* thorium monoantimonide (Pm3̄m): r2SCAN+D3(BJ)-ATM theoretical band gap 0.00 eV
* Ti4Co5Ni (P4/mmm), +1% biaxial strain in the (110) plane: DFT (PBEsol) lattice constant a 2.985 Å, lattice constant c 13.76 Å, density 7.380 g/cm³, mean distance to the nearest neighbour 2.477 Å, shortest distance from Co to its first shell of neighbours 2.437 Å, longest distance from Co to its first shell of neighbours 2.985 Å
* VTiCN (R3m): DFT (r2SCAN) density of states within about 0.2 eV of the Fermi level 0.416 states/eV per atom, mean Fermi velocity 4.333 10⁵ m/s
* Al₂RhIr (P4/mmm), -1% biaxial strain in the (001) plane: DFT (r2SCAN) strain normal to the (001) plane 1.041 %
* AgHfS2 (R3m): DFT (PBE) density 7.484 g/cm³, mean distance to the nearest neighbour 2.626 Å, lattice constant a 3.578 Å, lattice constant c 21.04 Å, mean distance from the Hf site to its 6 nearest neighbours 2.579 Å
* Au3Ag4In5 (Cm), -2.25% biaxial strain in the (010) plane: DFT (r2SCAN) theoretical band gap 0.00 eV
* Al₄NPAs₂ (Cm), -1.5% biaxial strain in the (001) plane: DFT (r2SCAN) lattice constant a 13.56 Å, lattice constant b 3.700 Å, lattice constant c 6.492 Å, density 3.454 g/cm³, mean distance to the nearest neighbour 2.156 Å, shortest distance from P to its first shell of neighbours 2.294 Å
* ZrTi2N3 (P-3m1), +3% biaxial strain in the (0001) plane: RPBE theoretical band gap 0.00 eV
* AgCu2Al3O6 (C2/m), -1.5% biaxial strain in the (001) plane: HSEsol theoretical band gap 3.22 eV
* Sn₂PbAu₂In (R3m): DFT (PBEsol) energy of formation -0.15 eV/atom
* tantalum digermanide (I4/mmm): PET-OMAD-S (machine-learned potential) (remark: without LO-TO splitting) top optical phonon 212 cm-1
* InBP₂ (P4̄m2): DFT (PBE) (remark: without LO-TO splitting) top optical phonon 627 cm-1
* Co₂WMoTa₄ (P4/mmm), +2.25% biaxial strain in the (110) plane, other dimensions held: EAM (force field) energy relative to the unstrained cell 17.30 meV/atom, mean in-plane stress, positive in tension 7.557 GPa
* PbLaAlO4 (I4mm): GW (G0W0@PBE) theoretical smallest direct gap 4.182 eV
* BAlP₂ (P4̄m2): DFT (PBE) lowest optical phonon at the zone centre (negative if imaginary) 190.6 cm⁻¹
* Al₂O₂Se (I4/mmm): MACE-MPA-0 (machine-learned potential) (remark: without LO-TO splitting) top optical phonon 655 cm-1